| Crystal | Symmetry | experimental value | Theory | Result |
|---|---|---|---|---|
| InGeSe | R-3m | - | r²SCAN+rVV10 | average volume per atom 27.3 Å3/atom |
| K3Tl4Te4 | Immm | - | PBEsol | formation enthalpy -0.55 eV/atom |
| Sr2AlTaO6 | P4/mmm | SrAl0.5Ta0.5O3 (alloy, cubic perovskite, Fm-3m): static permittivity 11.8 (90 K, at 10 kHz) | r²SCAN0 | low-frequency dielectric constant 34.3 |
| SrCa5O6 | C2/m | - | r2SCAN | magnetization M 0.00 μ_B/atom |
| La4HgTe3 | Cmmm | - | r²SCAN+rVV10 | average volume per atom 33.7 Å3/atom |
| ZnAl4 | R-3m | - | r²SCAN, from the Fermi surface | average unscreened plasma frequency 10.61 eV |
| YRh2Si | P6_3/mmc | - | r2SCAN | G 78 GPa; elastic modulus (E) 202 GPa |
| SrPtSi(210) surface | P2_13 | - | r2SCAN | surface energy 1.16 J m⁻² |